DFT results

| formula | symmetry | theory | remark | energy gain of the FM state over the most stable alternative spin configuration [meV per magnetic atom] |
|---|---|---|---|---|
| iron(III) tellurite | Pnma | r²SCAN | - | -103 |
| V3As2O9 | P4bm | r²SCAN+U | the magnetic order is undecided | -6 |